DFT (r2SCAN) run on TiNbSi2 (space group Immm), -1.2% uniaxial strain along [010] finished: N(E) within ~0.2 eV of EF = 0.458 states/eV per atom, average vF = 5.610 10⁵ m/s
DFT (PBE) run on L12 TiPd3 (space group Pm-3m) (remark: doubtful) finished: N(E) within ~0.2 eV of EF = 0.369 states/eV per atom
revPBE run on Hf6BSnSi (space group P-6) finished: N(E) within ~0.2 eV of EF = 0.493 states/eV per atom
DFT (PBE) run on ordered Ba0.5Sr0.5RuO3 (space group Amm2), +2.4% biaxial strain in the (001) plane finished: N(E) within ~0.2 eV of EF = 0.636 states/eV per atom
WC run on A15 Mo3Si (space group Pm-3n) finished: N(E) within ~0.2 eV of EF = 0.499 states/eV per atom
DFT (PBE) run on TaPBr, sheet finished: N(E) within ~0.2 eV of EF = 0.904 states/eV per atom
optB86b-vdW run on ordered In0.5Ga0.5Se0.5Te0.5 (space group P4mm) (remark: doubtful: the k-mesh, or the interpolation on it, may be too coarse) finished: N(E) within ~0.2 eV of EF = 0.438 states/eV per atom
DFT (PBE) run on MgLaTl (space group P-62m) (remark: doubtful) finished: N(E) within ~0.2 eV of EF = 0.271 states/eV per atom